Simulation summary

compound & space group & method & remark & result \\
\hline
orthorhombic Cu2CdGeTe2S2 & Fmm2 & r²SCAN & - & elastic stiffness constant C44 31.8 GPa; elastic stiffness constant C55 30.9 GPa; elastic stiffness constant C66 14.9 GPa \\
α-lanthanum sulfide & - & r2SCAN+rVV10 & - & elastic stiffness constant C44 44.4 GPa; elastic stiffness constant C55 40.3 GPa; elastic stiffness constant C66 36.5 GPa \\
tetragonal Cu5Zn2Ge & I4/mmm & r²SCAN & - & elastic stiffness constant C11 192 GPa; elastic stiffness constant C12 84.0 GPa; elastic stiffness constant C13 137 GPa; elastic stiffness constant C33 151 GPa; elastic stiffness constant C44 84.2 GPa; elastic stiffness constant C66 53.3 GPa \\
monoclinic CaGa3Ge & Cm & r²SCAN & - & elastic stiffness constant C44 39.0 GPa; elastic stiffness constant C55 26.2 GPa; elastic stiffness constant C66 24.7 GPa; elastic stiffness constant C15 -7.7 GPa; elastic stiffness constant C25 -2.4 GPa; elastic stiffness constant C35 -16.3 GPa \\
BaNi2Si2 & Cmcm & r²SCAN & - & elastic stiffness constant C44 44.4 GPa; elastic stiffness constant C55 13.9 GPa; elastic stiffness constant C66 82.3 GPa \\
hexagonal Ti2RhGa3 & P63/mmc & r²SCAN & - & elastic stiffness constant C11 238 GPa; elastic stiffness constant C12 149 GPa; elastic stiffness constant C13 62.4 GPa; elastic stiffness constant C33 214 GPa; elastic stiffness constant C44 68.2 GPa \\
orthorhombic LuNiGa & Pnma & r²SCAN & - & elastic stiffness constant C11 160 GPa; elastic stiffness constant C12 54.9 GPa; elastic stiffness constant C13 86.4 GPa; elastic stiffness constant C22 191 GPa; elastic stiffness constant C23 102 GPa; elastic stiffness constant C33 162 GPa \\
orthorhombic Cu3O4 & Ibam & r²SCAN & - & elastic stiffness constant C11 299 GPa; elastic stiffness constant C12 107 GPa; elastic stiffness constant C13 86.0 GPa; elastic stiffness constant C22 76.8 GPa; elastic stiffness constant C23 45.3 GPa; elastic stiffness constant C33 186 GPa \\
rhombohedral Mg4IrZn2 & R-3m & r²SCAN & - & elastic stiffness constant C11 132 GPa; elastic stiffness constant C12 60.4 GPa; elastic stiffness constant C13 22.3 GPa; elastic stiffness constant C33 138 GPa; elastic stiffness constant C44 44.3 GPa; elastic stiffness constant C14 -12.3 GPa \\
Sc2BiSe & R-3m & r²SCAN & - & elastic stiffness constant C11 125 GPa; elastic stiffness constant C12 36.6 GPa; elastic stiffness constant C13 54.3 GPa; elastic stiffness constant C33 121 GPa; elastic stiffness constant C44 59.2 GPa; elastic stiffness constant C14 17.2 GPa \\
monoclinic BaGaNbO5 & C2/c & r²SCAN & elastically unstable & elastic stiffness constant C46 21.0 GPa \\
C16H12CuN8 & C2/c & r2SCAN+rVV10 & - & elastic stiffness constant C46 1.7 GPa \\